DFT results

Task: estimate the hybrid DFT (HSE06) result for the Ga-N pair (Ga_In–N_O) in bixbyite In₂O₃ (Ia3̄) (charge 0, spin 1/2, on the In site with 6 O at a mean 2.19 Å, about C1 symmetry, nucleus: In with 5 O at 2.17 to 2.21 Å and 1 N at 2.25 Å, 2.25 Å from the atom with the most spin).
Answer: quadrupole coupling eQVzz/h of ¹¹⁵In 165 MHz, field-gradient asymmetry η 0.36, net spin on the atom (in its Voronoi cell) -0.002 electrons, net s spin on the atom (in its PAW sphere) -0.006 electrons, net p spin on the atom (in its PAW sphere) -0.003 electrons and net d spin on the atom (in its PAW sphere) 0.002 electrons